DFT results

* NbOS, sheet, two layers, turned 180°, O over a hollow: PBE theoretical band gap E<sub>g</sub> 0.00 eV